Simulation summary

bixbyite In2O3 (Ia-3), Mo on In's site next to interstitial F, charge 0, spin 1, on the In site with 6 O at a mean 2.19 Å, about C1 symmetry by PBEsol on HSE06 geometries -> total spin population on the F atoms 0.03 electrons, total spin population on the In atoms 0.18 electrons, total spin population on the Mo atoms 1.35 electrons, total spin population on the O atoms 0.44 electrons